Formula & Space group & Case & Method & Remark & Result \\
\hline
Cu(111) surface carrying 18.2 adsorbed bromine atoms per nm², with no termination before adsorption & - & periodic surface cell, 0.66 nm² in area & r²SCAN+rVV10 & a lower structure may exist; a rebuilt layer, which a real surface needn't reach; this method missed its lab check on level shifts & vacuum level relative to the Fermi level 5.79 eV; work-function difference, modified minus unmodified surface 0.84 eV \\
WC & No. 187 & unsupported Ø 1.49 nm nanowire with [10$\bar{1}$0] axial orientation, made, W$_{42}$C$_{42}$ per period, 84 atoms in total & PBEsol on rescaled r²SCAN geometries & this method missed its lab check on elements' work functions & workfunction ϕ 4.40 eV \\
NiSi2 & Fm-3m & free-standing 1.24 nm thick (111) film, 12 atomic layers, both faces Si-terminated and cut 0.78 Å above the next Ni layer, with 8 N atoms/nm² adsorbed in an ordered layer on the top face & r²SCAN & this method missed its lab check on elements' work functions; the adsorbed layer is unstable against desorbing as molecules & work function Φ averaged over both faces 5.60 eV \\
Mo$_3$Si & No. 223 & freestanding 0.92 nm (100) film, 7-layer slab, Mo/Si-terminated on both sides & r²SCAN & this method missed its lab check on elements' work functions & workfunction ϕ 4.62 eV \\
CuAl2 & I4/mcm & free-standing 3.11 nm thick (110) film, 29 atomic layers, both faces Al-terminated and cut 1.35 Å above the next Al layer, with 4.9 H atoms/nm² adsorbed in an ordered layer on the top face & PBEsol on rescaled r²SCAN geometries & this method missed its lab check on elements' work functions & work function Φ averaged over both faces 4.34 eV \\
TaC & No. 225 & unsupported Ø 0.61 nm nanowire with [111] axial orientation, made, Ta$_{10}$C$_{10}$ per period, 20 atoms in total & RPBE on rescaled r²SCAN geometries & this method missed its lab check on elements' work functions & workfunction ϕ 3.56 eV \\
Cu$_3$Al & No. 59 & unsupported Ø 0.76 nm nanowire with [100] axial orientation, made, 16-atom periodic unit of composition Al$_4$Cu$_{12}$, a shorter than b & r²SCAN & this method missed its lab check on elements' work functions & workfunction ϕ 4.62 eV \\
Nb(110) surface carrying 6.5 adsorbed iodine atoms per nm², with no termination before adsorption & - & periodic surface cell, 0.92 nm² in area & r²SCAN+rVV10 & this method missed its lab check on level shifts & vacuum level relative to the Fermi level 3.86 eV; work-function difference, modified minus unmodified surface -0.83 eV \\
initially bare Ru(10-10), after adsorbing 1.1 H per nm² & - & 0.92 nm² cell & RPBE//r²SCAN+rVV10 & r2SCAN+rVV10 missed its lab check on level shifts; r2SCAN+rVV10's magnetism here may be an artefact & vacuum level relative to the Fermi level 4.68 eV; work-function difference, modified minus unmodified surface 0.11 eV \\
an adlayer of Cp on Al/Cu-terminated η2-CuAl(001) (axes b < c < a) & - & 1.48 nm² cell & rev-vdW-DF2 & - & eΦ at an adsorbate coverage of 4.7 per nm² 4.55 eV; adsorbate Bader charge, averaged over the adlayer, at 4.7 adsorbates/nm² -0.67 e \\
an adlayer of atomic N on Rh(100) & - & 1.16 nm² cell & rev-vdW-DF2 & the surface itself rearranges & eΦ at an adsorbate coverage of 8.6 per nm² 5.64 eV; adsorbate Bader charge, averaged over the adlayer, at 8.6 adsorbates/nm² -0.75 e; eΦ at an adsorbate coverage of 10.3 per nm² 5.89 eV; adsorbate Bader charge, averaged over the adlayer, at 10.3 adsorbates/nm² -0.71 e; eΦ at an adsorbate coverage of 12.0 per nm² 6.04 eV; adsorbate Bader charge, averaged over the adlayer, at 12.0 adsorbates/nm² -0.72 e \\
PtAl & No. 198 & freestanding 1.22 nm (100) film, 10 atomic layers thick, Al/Pt termination on both sides, each cut 0.92 Å above the adjacent Al/Pt layer, ordered N adsorption on the top side at a coverage of 4.2 atoms/nm² & PBEsol on rescaled r²SCAN geometries & this method missed its lab check on elements' work functions & work function Φ averaged over both faces 4.95 eV \\
reconstructed clean C54-TiSi$_2$(001) after adsorption of 0.6 N per nm² & - & periodic surface cell, 1.57 nm² in area & r²SCAN+rVV10 & a rebuilt layer, which a real surface needn't reach & vacuum level relative to the Fermi level 4.54 eV; work-function difference, modified minus unmodified surface 0.04 eV \\
Pd(111) surface carrying 15.3 adsorbed chlorine atoms per nm², with no termination before adsorption & - & periodic surface cell, 0.79 nm² in area & r²SCAN+rVV10 & a rebuilt layer, which a real surface needn't reach; its electronic state is in doubt; r2SCAN+rVV10's magnetism here may be an artefact; this method missed its lab check on level shifts & vacuum level relative to the Fermi level 6.07 eV; work-function difference, modified minus unmodified surface 0.81 eV \\
Al$_3$Sc & No. 221 & freestanding 3.07 nm (111) film, 13 atomic layers thick, top surface covered by an ordered fluorine overlayer at 3.5 atoms nm⁻² & RPBE on rescaled r²SCAN geometries & this method missed its lab check on elements' work functions & work function Φ averaged over both faces 4.22 eV \\
TiSi & No. 62 & unsupported Ø 1.06 nm nanowire with [001] axial orientation, made, Ti$_{15}$Si$_{15}$ per period, 30 atoms in total & r²SCAN & this method missed its lab check on elements' work functions; magnetic here, unlike the bulk, perhaps spuriously & workfunction ϕ 4.19 eV \\
AuAl$_2$ & No. 225 & freestanding 1.7 nm (110) film, 8-layer slab & r²SCAN & this method missed its lab check on elements' work functions & workfunction ϕ 4.62 eV \\
initially bare NbN(100) in which 1.3 N per nm² have been substituted by O & - & periodic surface cell, 0.78 nm² in area & rev-vdW-DF2//r²SCAN+rVV10 & a rebuilt layer, which a real surface needn't reach & vacuum level relative to the Fermi level 4.23 eV; work-function difference, modified minus unmodified surface 0.67 eV \\
Nb$_3$Al & No. 223 & unsupported Ø 0.59 nm nanowire with [100] axial orientation, made, Al$_2$Nb$_6$ per period, 8 atoms in total & RPBE on rescaled r²SCAN geometries & this method missed its lab check on elements' work functions & workfunction ϕ 3.61 eV \\
Al(100) surface carrying 6.3 adsorbed sulfur atoms per nm², with no termination before adsorption & - & periodic surface cell, 1.27 nm² in area & r²SCAN+rVV10 & a rebuilt layer, which a real surface needn't reach; this method missed its lab check on level shifts & vacuum level relative to the Fermi level 4.86 eV; work-function difference, modified minus unmodified surface 0.44 eV \\
Cu2Al3 & P-3m1 & free-standing 0.2 nm thick (11-20) film, 1 atomic layer & RPBE on rescaled r²SCAN geometries & this method missed its lab check on elements' work functions & workfunction ϕ 4.17 eV \\
initially bare Ir(100), after adsorbing 0.9 S per nm² & - & 1.18 nm² cell & r²SCAN+rVV10 & this method missed its lab check on level shifts & vacuum level relative to the Fermi level 5.64 eV; work-function difference, modified minus unmodified surface -0.09 eV \\
Ta2Si & I4/mcm & free-standing 0.65 nm diameter [110] nanowire, 18 atoms per repeat, as Ta12Si6 & PBEsol on rescaled r²SCAN geometries & this method missed its lab check on elements' work functions & workfunction ϕ 3.94 eV \\
ZrSi$_2$ & No. 63 & unsupported Ø 0.59 nm nanowire with [100] axial orientation, made, Zr$_2$Si$_4$ per period, 6 atoms in total & PBEsol on rescaled r²SCAN geometries & this method missed its lab check on elements' work functions & workfunction ϕ 3.84 eV \\
CoSi & No. 198 & freestanding 1.77 nm (111) film, asymmetric slab of 28 atomic layers, Co-terminated top surface cut 0.71 Å above the next Si layer & PBEsol on rescaled r²SCAN geometries & this method missed its lab check on elements' work functions & work function Φ averaged over both faces 4.91 eV \\
initially bare CoSi2(111), ending in a Si-Co-Si trilayer, after adsorbing 24.6 O per nm² & - & 1.10 nm² cell & r²SCAN+rVV10 & a rebuilt layer, which a real surface needn't reach; the slab may be too thin & vacuum level relative to the Fermi level 5.31 eV; work-function difference, modified minus unmodified surface -0.02 eV \\
Pt$_2$Al$_3$ & No. 164 & unsupported Ø 0.65 nm nanowire with [10$\bar{1}$0] axial orientation, made, Al$_9$Pt$_6$ per period, 15 atoms in total & r²SCAN & this method missed its lab check on elements' work functions; partly reconstructed from the ideal cut & workfunction ϕ 4.38 eV \\
Ni & No. 225 & freestanding 3 nm (111) film, 15-layer slab & r²SCAN on rescaled PBEsol geometries & this method missed its lab check on elements' work functions & workfunction ϕ 4.87 eV \\
initially bare ZrN(100), after replacing 1.2 N per nm² by 2 O each & - & periodic surface cell, 0.84 nm² in area & rev-vdW-DF2//r²SCAN+rVV10 & - & vacuum level relative to the Fermi level 3.20 eV; work-function difference, modified minus unmodified surface 0.48 eV \\
NbP & No. 109 & freestanding 0.66 nm (112) film, thickness: 6 atomic layers, termination: asymmetric (Nb on top), adsorbate: N (ordered, top side only), coverage: 3.4 atoms/nm² & RPBE on rescaled r²SCAN geometries & this method missed its lab check on elements' work functions & work function Φ averaged over both faces 4.39 eV \\
OsAl & No. 221 & freestanding 0.75 nm (100) film, atomic layers: 5, termination: Al on both faces & r²SCAN & this method missed its lab check on elements' work functions & workfunction ϕ 3.05 eV \\
N,N'-dimethylacetamidinate (Me-amd) overlayer on the Al-terminated NiAl(100) surface & - & 1.49 nm² cell, Me-amd: N,N'-dimethylacetamidinate & rev-vdW-DF2 & a forced packing, past saturation & eΦ at an adsorbate coverage of 4.7 per nm² 1.87 eV; adsorbate Bader charge, averaged over the adlayer, at 4.7 adsorbates/nm² -1.00 e \\